We ran r²SCAN on MgCo4Ga5 [P4/mmm] and found that its second-order elastic constant C11 is 196 GPa, its second-order elastic constant C12 is 92.6 GPa, its second-order elastic constant C13 is 96.4 GPa, its second-order elastic constant C33 is 175 GPa, its second-order elastic constant C44 is 45.2 GPa and its second-order elastic constant C66 is 90.6 GPa.
We ran r²SCAN on MgZr3Ru2 [P4/mmm] and found that its unscreened Drude plasma energy is 2.83 eV, its smallest principal Drude plasma energy ħω_p is 2.72 eV, its lowest plasmon energy is 13.15 eV, its −Re(ε)/Im(ε) at a wavelength of 633 nm is 0.17, its fraction of incident sunlight absorbed by an opaque specimen is 42 % and its T_vis of a 10 nm film is 22 %.
We ran r²SCAN on Ca2Ni3Al9 [Cmcm] and found that its absorptive part of the interband relative permittivity at 0.5 eV is 26, its absorptive part of the interband relative permittivity at 0.75 eV is 18, its absorptive part of the interband relative permittivity at 1 eV is 18, its absorptive part of the interband relative permittivity at 1.25 eV is 23, its absorptive part of the interband relative permittivity at 1.5 eV is 29 and its absorptive part of the interband relative permittivity at 2 eV is 35.
When Ba2CaB2S6 [C2/m] is calculated with r²SCAN, the electron effective mass m* is 1.00 m₀.
When CuAu2F8 [P2_1/c] is calculated with r2SCAN+U, the Cu 3d electron count per atom (filled states) is 9.1, the Cu 3d-band center vs. VBM (occupied states) is -3.11 eV, the Au 5d electron count per atom (filled states) is 8.6, the Au 5d-band center vs. VBM (occupied states) is -2.68 eV, the F 2p electron count per atom (filled states) is 5.6 and the F 2p-band center vs. VBM (occupied states) is -3.11 eV.
When Rb3Ce(PO4)2 [P-3m1] is calculated with r2SCAN+U, the average Bader volume of Rb is 25.8 Å³, the average Bader volume of Ce is 18.0 Å³, the average Bader volume of P is 2.8 Å³ and the average Bader volume of O is 17.4 Å³.
We ran r2SCAN+rVV10 on InAl2Cl8 [C2/m] and found that its abs(C_Q) for Al is 6.11 MHz and its highest Al NQR frequency is 1.82 MHz.
We ran r2SCAN+rVV10 on Rb3VS3 [P21/c] and found that its Rb 4p electron count per atom (filled states) is 6.0, its Rb 4p-band center vs. VBM (occupied states) is -11.87 eV, its V 3d electron count per atom (filled states) is 3.7, its V 3d-band center vs. VBM (occupied states) is -2.01 eV, its S 3p electron count per atom (filled states) is 5.1 and its S 3p-band center vs. VBM (occupied states) is -2.80 eV.